| formula | space group | functional | remark | ΔH<sub>mix</sub> relative to Ag<sub>2</sub>HgSnS<sub>3</sub>Te (Cm) and Li<sub>2</sub>HgSnS<sub>3</sub>Te (Cm) [meV per atom] |
|---|---|---|---|---|
| LiAgHgSnS<sub>3</sub>Te | P1 | LDA | doubtful: it includes the strain energy of another functional's geometry | -2.674 |